Q: What does DD-RSH-CAM give for Pb on Cd's site in wurtzite CdS in P63mc?
A: The shortest Pb–S bond length, q = +2 is 2.48 Å, the displacement of Pb from the lattice site in charge state +2 is 0.03 Å, the shortest Pb–S bond length, q = +1 is 2.65 Å and the displacement of Pb from the lattice site in charge state +1 is 0.03 Å.